Simulation summary

compound	symmetry	system	method	remark	formation energy [eV/atom]
Cd₂MnNiS₄	P3m1	2 + 2 superlattice	DFT (PBE)	-	-0.44
Mo₄TaW	Cmme	2 + 2 superlattice	LAK	doubtful: it includes the strain energy of another functional's geometry	-0.02
NaAgSe	P4/mmm	2 + 2 superlattice	r2SCAN meta-GGA	-	-0.67
As₂Ba₂I₂PbSn	Pmm2	1 + 1 superlattice	DFT (PBE)	-	-0.70
C₂Hf₃N₂Zr₃	R3	1 + 1 superlattice	DFT (PBE)	-	-1.15
C₂HfTi	C2/m	-	DFT-LDA	doubtful: it includes the strain energy of another functional's geometry	-0.91
Ge₂SSe₂Sn₂Te	Pm	3 + 3 superlattice	rev-vdW-DF2	-	-0.32
SSeSr	Cmmm	1 + 1 superlattice	MACE-MPA-0 (machine-learned potential)	-	-1.28
TaVNbCN2	Amm2	1 + 1 superlattice	r2SCAN meta-GGA	-	-0.94
LiO₃Ti₂	P3̄m1	-	SevenNet-l3i5 (machine-learned potential)	-	-2.56
AlGaPSb	Pm	1 + 1 superlattice	PET-OMat-S (machine-learned potential)	-	-0.25
AlB₂InSb₄	P4̄m2	1 + 1 superlattice	r2SCAN meta-GGA	-	0.27
Cl₂Mg	-	2D sheet	PET-OMat-S+D3(BJ) (machine-learned potential)	-	-2.11
2H-CuAlO2	P63/mmc	-	PW91	doubtful: it includes the strain energy of another functional's geometry	-2.08
CoCu₃Ni₂	P3m1	-	DFT (PBEsol)	-	0.03
HfN₄Ta₂Ti	P2/m	-	SevenNet-0 (machine-learned potential)	-	-1.40
InGaO3	R3c	-	SevenNet-l3i5 (machine-learned potential)	-	-1.67
Ag₂AuCuPd₂Sn₂	Pm	2 + 2 superlattice	AM05	-	-0.19
Ge₄Ni₂PtRu	Pm	-	DFT (PBE)	-	-0.33
Co₂GeNiPdSi₃	Pm	1 + 1 superlattice	SevenNet-0 (machine-learned potential)	-	-0.50
HfCrN2	P-3m1	-	r2SCAN meta-GGA	doubtful: it includes the strain energy of another functional's geometry	-1.16
GeNa₂O₃	Cmc2₁	-	r2SCAN meta-GGA	doubtful: it includes the strain energy of another functional's geometry	-1.98
Se₂Ti	-	2D sheet	optB88-vdW	doubtful: it includes the strain energy of another functional's geometry	-1.08
cubic antiperovskite Cu₃NPd	-	-	MACE-MPA-0 (machine-learned potential)	-	0.11